Q: What does the study of a defect (r2SCAN, against HSE06's band edges) give for H at an interstitial site (H_i) in tetragonal AgCu2NbSe4 (space group P-42m, No. 111)?
A: The E_f(defect) at E_F = (E_V + E_C)/2 for the most favorable chemical potentials is 2.21 eV.

Task: estimate the r2SCAN0 result for triclinic Al16Hf7PO39N (space group P1, No. 1).
Answer: formation energy from the elements -3.32 eV/atom

Task: estimate the r2SCAN+rVV10 result for orthorhombic SeO2 (space group P2_12_12_1, No. 19).
Answer: theoretical min. direct gap 3.07 eV

Q: What does DFT-r2SCAN give for the hexagonal TaIr7(0001) surface (space group P-6m2, No. 187)?
A: The E_surf is 2.28 J m-2.